Simulation summary

Si0.5Hf0.27Al0.23O0.754N0.754 glass by r2SCAN+rVV10 (remark: a learned potential made the glass; this method failed its lab check; its conductivities tend to be low) -> harmonic (Allen-Feldman) thermal conductivity at 100 K 0.336 W/(m·K), harmonic (Allen-Feldman) thermal conductivity at 150 K 0.503 W/(m·K), harmonic (Allen-Feldman) thermal conductivity at 200 K 0.635 W/(m·K), harmonic (Allen-Feldman) thermal conductivity at 250 K 0.736 W/(m·K), harmonic (Allen-Feldman) thermal conductivity at 400 K 0.920 W/(m·K), harmonic (Allen-Feldman) thermal conductivity at 500 K 0.985 W/(m·K)